* a Si dangling bond (backed by three N) with B in place of the Si near the interface of Si3N4 on the polar faces of Al0.25Ga0.75N, 5.1 Å into the amorphous Si3N4 from interface 2, the N face, (000-1), of Al0.25Ga0.75N against Si3N4: HSE06 (remark: one site in one model; shallow levels aren't counted) defect charge q stable over the whole Al0.25Ga0.75N bandgap 0.00 e